Simulation summary

Q: What does RPBE//rev-vdW-DF2 give for the elementary step Ni(C2H5)Cl* + * → Ni(C2H4)Cl* + H* on Ni2Al3(10-11) with Al termination (remark: this method puts whole depositions too far uphill; a bond is so stretched that an adsorbate may be little more than its pieces)?
A: The energy of reaction with all species adsorbed separately is -0.06 eV.

Q: What does rev-vdW-DF2 give for the reaction ScCp2* + H* → Sc(Cp)* + CpH* on Sc/Si-terminated ScSi(010) (axes c < a < b) (remark: this method puts whole depositions too far uphill)?
A: The energy of reaction with all species adsorbed separately is 1.84 eV.

Q: What does r2SCAN+rVV10 give for the etch step (*As)2(*AsH)InF → the surface without it + InF(g) (InF leaving; once the site has reacted with 1 HF) on pristine InAs(110) surface (1.57 nm² supercell) (remark: not checked against measurements; it's only for a move to another site)?
A: The reaction energy excluding product desorption is 1.48 eV.

Q: What does HSE06-D3(BJ)//r2SCAN+rVV10 give for the etch step H(g) → H (on the site's own Si), with none of the surface's bonds parted (the first reaction of H• near the Si-Si chain bond of (*Si)(*SiF)2SiF) on Si(110), with one F on each top Si atom (1.25 nm² cell) (remark: not checked against measurements)?
A: The energy of reaction (infinitely separated reactants to product) is -0.50 eV.

Task: estimate the r2SCAN+rVV10//rev-vdW-DF2 result for the surface reaction HfH(NH)_ads → HfH_ads + NH_ads at the Hf/N-terminated (100) surface of HfN (remark: this method puts whole depositions too far uphill).
Answer: energy of reaction with all species adsorbed separately 2.17 eV

Task: estimate the optB88-vdW//rev-vdW-DF2 result for the surface dissociation step CH3CH* + * → CH2CH* + H* on Al/Ru-terminated RuAl(110) (remark: not checked against measurements).
Answer: energy of reaction with all species adsorbed separately -0.32 eV

Q: What does optB88-vdW//rev-vdW-DF2 give for the reaction CHCHCHCHC* + O* → CCHCHCHC* + OH* on the Pt(111) surface (remark: not checked against measurements)?
A: The energy of reaction with all species adsorbed separately is -0.24 eV.

Q: What does RPBE//r2SCAN+rVV10 give for the reaction BH2* → BH* + H* (decomposition of an adsorbed fragment; the group's H moves to a surface Si atom that is bonded to its site) at the two atoms of one dimer (Si-BH2 and bare Si) on 2×1-reconstructed 3C-SiC(001) surface, otherwise fully H-terminated (1.52 nm² supercell) (remark: not checked against measurements; other bonds change too; the surface rearranged as it relaxed)?
A: The reaction energy ΔE is -0.10 eV.

Task: estimate the HSE06-D3(BJ)//r2SCAN+rVV10 result for the ligand transfer F* + GaCl3 → Cl* + GaFCl2, which hands Cl to a top Li atom (originally bonded to 5 F) on LiF(100) (1.18 nm² cell) (remark: not checked against measurements; the product has a lower form).
Answer: energy of the separated products relative to the separated reactants 2.21 eV

Task: estimate the PBE0-D3(BJ) on r2SCAN+rVV10 geometries result for the reaction As-Se + NH3 → As-NH2 + H-Se of one molecule with one As-Se bond in glassy As2Se3 (single site chosen for a low-energy TS and product: bond length 2.43 Å, As under attack bound to 3 Se, departing Se bound to 2 As with a bond angle of 91°) (remark: the same calculation in r2SCAN+rVV10 missed its lab check on reaction energies; a learned potential made the glass).
Answer: ΔrE relative to the infinitely separated molecule and glass, negative if exoergic 0.29 eV

Task: estimate the RPBE//r2SCAN+rVV10 result for the etch step *AlH2 + *H → AlH3(g) (the Al is an adatom, and takes H from the terrace) on Al(111) whose terrace holds 8.2 H atoms per nm² (1.10 nm² supercell) (remark: not checked against measurements; includes a rearrangement of the surface).
Answer: reaction energy excluding product desorption -0.29 eV and product desorption energy 0.34 eV

Q: What does rev-vdW-DF2 give for the elementary step HCOOH* → HCO* + OH* over Mo(110) at a (Cp) precoverage of 2.3 per nm² (supercell area of 1.75 nm²) (remark: not checked against measurements)?
A: The energy of reaction with all species adsorbed separately is -1.28 eV.

Task: estimate the RPBE//r2SCAN+rVV10 result for the etch step *TaF3 + *F → TaF4(g) (the Ta is an adatom, and takes F from the terrace) on Ta(110) with 7.3 F per nm² on its terrace (1.23 nm² cell) (remark: not checked against measurements; its electronic state is in doubt).
Answer: reaction energy excluding product desorption -0.21 eV and ΔE_rxn with the product adsorbed in its lowest-energy form found -0.81 eV

Task: estimate the r2SCAN+rVV10//rev-vdW-DF2 result for N(CH3)2 group transfer from adsorbed Al(N(CH3)2)Cl2 to the Al-terminated NiAl(100) surface leaving adsorbed AlCl2 (remark: this method puts whole depositions too far uphill).
Answer: energy of reaction with all species adsorbed separately 0.35 eV

Q: What does HSE06-D3(BJ)//r2SCAN+rVV10 give for the etch step (*Si)2GeCl2 → the surface without it + GeCl2(g) (GeCl2 leaving; once the site has reacted with 1 HCl) on Si0.5Ge0.5(100)-(2×1):Cl (one Cl per dimer atom) (at the Ge that starts bonded to Cl at 2.17, Cl at 2.19, Si at 2.41 and Si at 2.43 Å, whose 2.43 Å bond breaks, whose 2.41 Å bond breaks, 1.22 nm² cell) (remark: not checked against measurements; includes the strain of a crowded layer; one random arrangement of the alloy)?
A: The reaction energy to the adsorbed final state, before desorption is 1.67 eV.

Q: What does RPBE//rev-vdW-DF2 give for the surface step MoF5* + Si* ⟶ MoF4* + SiF* on Mo5Si3(110) terminated by Si (remark: this method puts whole depositions too far uphill)?
A: The energy of reaction with all species adsorbed separately is -0.80 eV.

Q: What does optB88-vdW//rev-vdW-DF2 give for the decomposition of adsorbed Ti(cyclo[CCHCHCHCHCH]) to an adsorbed titanium atom and adsorbed cyclo[CCHCHCHCHCH] on the Ti5Si3(0001) surface terminated by both silicon and titanium (remark: this method puts whole depositions too far uphill; the program warned about an electronic state)?
A: The energy of reaction with all species adsorbed separately is 0.33 eV.

Task: estimate the optB88-vdW//rev-vdW-DF2 result for the reaction Si2H6* → 2 SiH3* on Si-terminated tetragonal WSi2(112) precovered with 4.0 N(CH3)2 per nm² (supercell area of 1.24 nm²) (remark: not checked against measurements).
Answer: energy of reaction with all species adsorbed separately -0.61 eV

Task: estimate the r2SCAN+rVV10//rev-vdW-DF2 result for the bond-breaking step Al(C2H5)3I* → Al(C2H5)2I* + C2H5* on the Al/Cu-terminated (101) slab of θ-CuAl2 (remark: this method puts whole depositions too far uphill; a bond is so stretched that an adsorbate may be little more than its pieces).
Answer: energy of reaction with all species adsorbed separately -1.05 eV

Q: What does r2SCAN+rVV10//rev-vdW-DF2 give for the reaction MoO2Br2* + SiCl3* → MoO2Br* + SiBrCl3* on Mo/Si-terminated tetragonal MoSi2(110) (remark: this method puts whole depositions too far uphill)?
A: The energy of reaction with all species adsorbed separately is 0.62 eV.

Q: What does rev-vdW-DF2//r2SCAN+rVV10 give for the reaction H* + H* → H2(g) (recombinative desorption) at two bonded surface atoms (In-H and P-H) on otherwise uncovered (110) surface of InP (1.47 nm² supercell) (remark: not checked against measurements)?
A: The energy of reaction to the separated products is 0.16 eV, the surface reaction energy excluding product desorption is 0.09 eV and the desorption energy of the gaseous product is 0.07 eV.

Q: What does HSE06-D3(BJ)//r2SCAN+rVV10 give for the etch step F2(g) → 2 F (near the surface, with no covalent bond to it), with none of the surface's bonds parted, where those two aren't free atoms, but lie 1.9 Å apart as the molecule's anion (the first reaction of F2 near the C-C dimer bond of (*C)2(*CH)CH) on diamond(100)(2×1) with each dimer atom capped by one H (1.01 nm² supercell) (remark: not checked against measurements; its electronic state is in doubt; the gas has taken charge in one state, which semilocal DFT tends to put too low)?
A: The product energy with respect to the separated reactants is 0.32 eV.

Task: estimate the RPBE//r2SCAN+rVV10 result for the reaction O-H* + O-SnMe(NMe2)2* → (O)2SnMe(NMe2)* + HNMe2 (later ligand exchange; following O-H* + SnMe(NMe2)3 → O-SnMe(NMe2)2* + HNMe2; the grafted Sn is bonded to one O and one OH of the surface) on hydroxylated rutile SnO2(110), with 4.7 terminal OH and 4.7 bridging OH per nm² (1.29 nm² cell) (remark: not checked against measurements; other bonds change too; sensitive to the slab's thickness).
Answer: energy of reaction to the separated products -0.16 eV, surface reaction energy excluding product desorption -0.21 eV and desorption energy of the gaseous product 0.06 eV

Task: estimate the r2SCAN+rVV10//rev-vdW-DF2 result for the reaction NH* → H* + N* on Al/Co-terminated CoAl(110) precovered with 6.6 Al(CH3) per nm² (0.91 nm² cell) (remark: not checked against measurements; an adsorbed state may be short-lived; the slab's lower magnetic state isn't used).
Answer: energy of reaction with all species adsorbed separately 0.33 eV